Simulation summary

| formula | case | functional | remark | result |
|---|---|---|---|---|
| Ti on the Si site at the (103)[010] symmetric tilt grain boundary in C11b MoSi2 | 1 solute atom per 0.99 nm² | GGA-PBEsol | not checked against measurements | Rice-Wang change in the work of separation per solute atom (negative if embrittling) (solute at its most stable site on either fracture surface) 0.19 eV |
| interstitial C at the metastable form of the coincidence interface of Si-terminated NiSi2(111) with N-terminated TiN(111) | 0.88 nm² of interface per solute atom, surface cell ratio 7:12, relative rotation 10.9°, residual TiN strain -2.8% / -2.8% | r²SCAN | this method missed its lab check; an idealized interface, with no sites tried inside the TiN; the clean interface may be only metastable; the fracture surfaces are metastable; the conductor would break within itself first | Rice-Wang change in the work of separation per solute atom (negative if embrittling) (solute on the NiSi2 fracture surface) -0.01 eV; change in the work of separation per area (solute on the NiSi2 fracture surface) 0.00 J/m² |
| TiSi2 (Strukturbericht C54), (113) twin boundary, Mg on Ti site | solute coverage of one atom per 0.72 nm², a < b < c setting | GGA-PBEsol | not checked against measurements; the fracture surfaces are metastable | Rice-Wang change in the work of separation per solute atom (negative if embrittling) (solute left where the cleavage finds it) -0.87 eV |
| Bi at the Cu(111)/N-terminated wurtzite AlN(000-1) coincidence interface | 0.72 nm² of interface per solute atom, surface cell ratio 13:9, relative rotation 13.9°, residual AlN strain -2.2% / -2.2% | RPBE | the same calculation in r2SCAN missed its lab check; an idealized interface, with no sites tried inside the AlN; the cell's two interfaces act on each other across the thin layer; may depend strongly on the coverage; the fracture surfaces are metastable; the conductor would break within itself first | Rice-Wang change in the work of separation per solute atom (negative if embrittling) (solute on the Cu fracture surface) -1.50 eV |
| Mg substituting for Rh at the Σ3 (111)[1-10] symmetric tilt grain boundary in CsCl-type RhAl | one solute atom per 0.61 nm² | r²SCAN | not checked against measurements; the fracture surfaces are metastable | Rice-Wang change in the work of separation per solute atom (negative if embrittling) (solute at its most stable site on either fracture surface) -1.58 eV; change in the work of separation per area (solute at its most stable site on either fracture surface) -0.41 J/m²; free-surface segregation energy from a substitutional site in bulk RhAl (negative if bound) (solute at its most stable site on either fracture surface) -3.02 eV |
| interstitial oxygen at the (221)[1-10] Σ9 symmetric tilt grain boundary of CsCl-type NiAl | 1 solute atom per 0.74 nm² | RPBE | not checked against measurements; the cut leaves faces that lie above the crystal's plain ones | Rice-Wang change in the work of separation per solute atom (negative if embrittling) (solute at its most stable site on either fracture surface) -1.16 eV |
| Ni at the coincidence interface of Rh(111) with bcc Ta(110) | interfacial solute density of one atom per 0.75 nm², 6:5 surface cells in coincidence at 19.5°, tantalum layer strained by -0.4% and -2.4% | GGA-PBEsol | the same calculation in r2SCAN missed its lab check; an idealized interface, with no sites tried inside the Ta; the conductor would break within itself first | Rice-Wang change in the work of separation per solute atom (negative if embrittling) (solute on the Ta fracture surface) -0.21 eV |
| silver impurity at the CSL Σ3 (112)[1-10] symmetric tilt boundary in face-centred cubic rhodium | 1 solute atom per 0.71 nm² | RPBE | only its sign in r2SCAN was checked against measurements | Rice-Wang change in the work of separation per solute atom (negative if embrittling) (solute at its most stable site on either fracture surface) -1.09 eV |
| phosphorus at the Σ9 (114)[1-10] symmetric tilt grain boundary in fcc copper | 1 solute atom per 1.08 nm² | RPBE | only its sign in r2SCAN was checked against measurements; the fracture surfaces are metastable | Rice-Wang change in the work of separation per solute atom (negative if embrittling) (solute at its most stable site on either fracture surface) -0.78 eV |
| Co substituting for Ni at the (101) twin boundary in MnP-type NiSi | one solute atom per 1.01 nm² | GGA-PBEsol | not checked against measurements; the fracture surfaces are metastable | Rice-Wang change in the work of separation per solute atom (negative if embrittling) (solute at its most stable site on either fracture surface) -0.04 eV |
| Nb at the coincidence interface of Ru(0001) with Ta-terminated WC-type TaN(0001) | one solute atom per 1.01 nm², matched at 16:13 surface cells, rotated by 13.9°, TaN strained by 2.2% and 2.2% | GGA-PBEsol | the same calculation in r2SCAN missed its lab check; an idealized interface, with no sites tried inside the TaN; the conductor would break within itself first | Rice-Wang change in the work of separation per solute atom (negative if embrittling) (solute on the Ru fracture surface) -0.40 eV |
| Ti on the Co site at the CSL interface between Si-terminated CoSi2(111) and N-terminated TaN(0001) in the WC structure | 0.86 nm² of interface per solute atom, surface cell ratio 7:12, relative rotation 10.9°, residual TaN strain -2.2% / -2.2% | GGA-PBEsol | the same calculation in r2SCAN missed its lab check; an idealized interface, with no sites tried inside the TaN; a lower structure may exist; the clean interface may be only metastable; the conductor would break within itself first; the fracture surfaces are metastable | Rice-Wang change in the work of separation per solute atom (negative if embrittling) (solute on the TaN fracture surface) -1.12 eV |
| interfacial Mn in the Ir(111)/N-TaN(0001) coincidence interface (N-terminated TaN, WC structure type) | 1.02 nm² of interface per solute atom, surface cell ratio 16:13, relative rotation 13.9°, residual TaN strain 2.7% / 2.7% | r²SCAN | this method missed its lab check; an idealized interface, with no sites tried inside the TaN; the fracture surfaces are metastable | Rice-Wang change in the work of separation per solute atom (negative if embrittling) (solute on the Ir fracture surface) -0.80 eV; change in the work of separation per area (solute on the Ir fracture surface) -0.13 J/m² |
| Pd at the Ta-terminated Cu(111)/B1-TaN(111) coincidence interface | 0.72 nm² of interface per solute atom, surface cell ratio 13:9, relative rotation 13.9°, residual TaN strain -2.3% / -2.3% | GGA-PBEsol | the same calculation in r2SCAN missed its lab check; an idealized interface, with no sites tried inside the TaN; the partner has distorted; the conductor would break within itself first | Rice-Wang change in the work of separation per solute atom (negative if embrittling) (solute on the Cu fracture surface) -0.02 eV |
| Ti substituting for Si at the coincidence interface of tetragonal WSi2(110) with Ta-terminated WC-type TaN(0001) | one solute atom per 0.71 nm², matched at 4:9 surface cells, rotated by 0.2°, TaN strained by 3.1% and 2.3% | GGA-PBEsol | the same calculation in r2SCAN missed its lab check; an idealized interface, with no sites tried inside the TaN; the conductor would break within itself first | Rice-Wang change in the work of separation per solute atom (negative if embrittling) (solute on the WSi2 fracture surface) -0.50 eV |
| Cu-for-Sc substitution at the CSL interface of Al3Sc(111) and WC-type TaN(0001) (Ta-terminated) | 0.87 nm² of interface per solute atom, surface cell ratio 1:4, relative rotation 0°, residual TaN strain -1.6% / -1.6% | RPBE | the same calculation in r2SCAN missed its lab check; an idealized interface, with no sites tried inside the TaN; the conductor would break within itself first | Rice-Wang change in the work of separation per solute atom (negative if embrittling) (solute on the Al3Sc fracture surface) 0.12 eV |
| zinc at the coincidence-lattice interface between the (111) face of Rh and the (001) face of TiN | 1.00 nm² of interface per solute atom, surface cell ratio 16:11, relative rotation 4.3°, residual TiN strain 2.4% / -0.8% | GGA-PBEsol | the same calculation in r2SCAN missed its lab check; an idealized interface, with no sites tried inside the TiN | Rice-Wang change in the work of separation per solute atom (negative if embrittling) (solute on the Rh fracture surface) -0.41 eV |
| Mn replacing Si at the NiSi2(111)/α-quartz SiO2(0001) coincidence interface (Si-terminated NiSi2, O-terminated SiO2) | 0.88 nm² of interface per solute atom, surface cell ratio 7:4, relative rotation 19.1°, residual SiO2 strain 2.4% / 2.4% | GGA-PBEsol | the same calculation in r2SCAN missed its lab check; an idealized interface, with no sites tried inside the SiO2; the partner has distorted; the conductor would break within itself first; the bare oxygen-rich face may have a lower form | Rice-Wang change in the work of separation per solute atom (negative if embrittling) (solute on the NiSi2 fracture surface) -0.73 eV |
| S at the Ru(0001)/TiN(111) coincidence interface with N-terminated TiN | 1.01 nm² of interface per solute atom, surface cell ratio 16:13, relative rotation 13.9°, residual TiN strain 0.3% / 0.3% | RPBE | the same calculation in r2SCAN missed its lab check; an idealized interface, with no sites tried inside the TiN | Rice-Wang change in the work of separation per solute atom (negative if embrittling) (solute on the TiN fracture surface) 0.28 eV |
| C at the Ru(0001)/β-Si3N4(0001) coincidence interface | 1.58 nm² of interface per solute atom, surface cell ratio 25:3, relative rotation 30°, residual Si3N4 strain 2.6% / 2.6% | RPBE | the same calculation in r2SCAN missed its lab check; an idealized interface, with no sites tried inside the Si3N4; the fracture surfaces are metastable | Rice-Wang change in the work of separation per solute atom (negative if embrittling) (solute on the Ru fracture surface) -0.36 eV |
| tungsten on Si sites in the tetragonal MoSi2(110) / Ti-terminated TiN(111) coincidence interface | 0.71 nm² of interface per solute atom, surface cell ratio 4:9, relative rotation 0.1°, residual TiN strain 0.9% / 0.6% | GGA-PBEsol | the same calculation in r2SCAN missed its lab check; an idealized interface, with no sites tried inside the TiN; the conductor would break within itself first | Rice-Wang change in the work of separation per solute atom (negative if embrittling) (solute on the MoSi2 fracture surface) -0.62 eV |
| W substituting for Ni at the coincidence interface of NiAl(110) with bcc Ta(110) | one solute atom per 0.70 nm², matched at 2:3 surface cells, rotated by 0°, Ta strained by 0.1% and 0.1% | RPBE | the same calculation in r2SCAN missed its lab check; an idealized interface, with no sites tried inside the Ta; the conductor would break within itself first | Rice-Wang change in the work of separation per solute atom (negative if embrittling) (solute on the NiAl fracture surface) 0.76 eV |
| Ni segregated to the coincidence interface between Ru(0001) and Si-terminated 3C-SiC(111) | 0.76 nm² of interface per solute atom, surface cell ratio 4:3, relative rotation 30°, residual SiC strain 1.4% / 1.4% | r²SCAN | this method missed its lab check; an idealized interface, with no sites tried inside the SiC | Rice-Wang change in the work of separation per solute atom (negative if embrittling) (solute on the Ru fracture surface) 0.12 eV; change in the work of separation per area (solute on the Ru fracture surface) 0.03 J/m² |
| Pd in fcc Ir at the Σ = 11 symmetric tilt boundary, GB plane (113), rotation axis [1-10] | 1 solute atom per 0.86 nm² | RPBE | only its sign in r2SCAN was checked against measurements | Rice-Wang change in the work of separation per solute atom (negative if embrittling) (solute left where the cleavage finds it) -0.73 eV |